the B20 nickel monosilicide(001) surface [#198] (film thickness 6.8 Å) was studied in LDA, where its work function φ equals 4.77 eV. Experiment gives NiSi (Pnma) a work function of 4.82 eV.